First-principles data

We ran HSE06 hybrid DFT on a neutral Ti vacancy in TiNbMo6 (P4/mmm) (32-atom cell) and found that its electronic DOS in a window of about ±0.4 eV centered on the Fermi energy is 0.589 states/eV per atom.

We ran TM on the Ca_i (q = 0) defect in Ca6PtRh (Amm2) (supercell of 24 atoms) and found that its electronic DOS in a window of about ±0.4 eV centered on the Fermi energy is 0.650 states/eV per atom.

When La2Rh4ZnGe3 (C222) is calculated with rev-vdW-DF2, the electronic DOS in a window of about ±0.4 eV centered on the Fermi energy is 0.615 states/eV per atom.

We ran DFT (PBEsol) on magnetite (Fe3O4) (remark: doubtful: the cells may be in different spin or electronic states, so their differences needn't come from the stated change) and found that its electronic DOS in a window of about ±0.4 eV centered on the Fermi energy is 0.861 states/eV per atom, its spin polarization P close to the Fermi level is -94.00 % and its max. atomic spin moment m_s is 3.148 μB. Experiment gives it an ordered moment of 3.82 μB (single crystal, for Fe, 298 K, A (tetrahedral) site, 1.2% Ti, room temperature uncertain).

We ran HSE06 hybrid DFT on the Pb_Sn defect in Ga2Sc5Sn (Fmmm) (on 1 of 4 sublattice sites) and found that its electronic DOS in a window of about ±0.4 eV centered on the Fermi energy is 0.609 states/eV per atom.

When Cu4Ga4Y3 (Immm) is calculated with r2SCAN meta-GGA, the electronic DOS in a window of about ±0.4 eV centered on the Fermi energy is 0.569 states/eV per atom.

When a neutral Rh vacancy in RhPtGa4 (P4/mmm) (48-atom cell) is calculated with DFT (PBEsol), the electronic DOS in a window of about ±0.4 eV centered on the Fermi energy is 0.441 states/eV per atom.

When the V_Au (q = 0) defect (next to 4 Ag and 8 Au) in AgAu2 (I4_1/amd) (supercell of 24 atoms) is calculated with r2SCAN meta-GGA, the electronic DOS in a window of about ±0.4 eV centered on the Fermi energy is 0.293 states/eV per atom.

We ran r2SCAN-L on BiSe5Y6 (C2/m) and found that its electronic DOS in a window of about ±0.4 eV centered on the Fermi energy is 0.476 states/eV per atom.

We ran DFT (PBEsol) on the Zr_Pd (q = 0) defect (site 4 of 4) in GePd9Zr2 (P4/mmm) (supercell of 24 atoms) and found that its electronic DOS in a window of about ±0.4 eV centered on the Fermi energy is 0.362 states/eV per atom.

We ran HSE06 hybrid DFT on W substituting for Nb (4-fold site) in Nb5Si3 (Fmmm) (1 in 20) and found that its electronic DOS in a window of about ±0.4 eV centered on the Fermi energy is 0.357 states/eV per atom.

When the Ag_i (q = 0) defect in Ag5MgY4 (P4/mmm) (supercell of 40 atoms) is calculated with r2SCAN meta-GGA, the electronic DOS in a window of about ±0.4 eV centered on the Fermi energy is 0.614 states/eV per atom.

When Zr2TiMoZn2 (Cmmm) is calculated with r2SCAN meta-GGA, the electronic DOS in a window of about ±0.4 eV centered on the Fermi energy is 0.804 states/eV per atom, the Voigt–Reuss–Hill shear modulus is 49.36 GPa, the isotropic Young's modulus in the Voigt–Reuss–Hill (VRH) scheme is 130.9 GPa, the excess enthalpy over a mechanical mixture of Cmmm Ti3MoZn2 and Cmmm Zr3MoZn2 is -1.961 meV per atom, the Hill-averaged Poisson ratio is 0.326 and the v_L (polycrystal) is 5.137 km s⁻¹.

When the Se_Te defect (site 4 of 4) in TaTe8V3 (P-6m2) (on 1 of 24 sublattice sites) is calculated with HSE06+D3(BJ), the electronic DOS in a window of about ±0.4 eV centered on the Fermi energy is 0.288 states/eV per atom, the spin polarization P close to the Fermi level is 18.32 %, the total spin moment m_s of the cell is 12.94 μB and the max. atomic spin moment m_s is 1.624 μB.

We ran DFT (PBEsol) on the Au_Zn defect in Ge2Mg2SrZn2 (R-3m) (on 1 of 8 sublattice sites) (remark: doubtful) and found that its electronic DOS in a window of about ±0.4 eV centered on the Fermi energy is 0.250 states/eV per atom.

When A15 Nb3Ga (Pm-3n) is calculated with r2SCAN meta-GGA, the electronic DOS in a window of about ±0.4 eV centered on the Fermi energy is 1.186 states/eV per atom.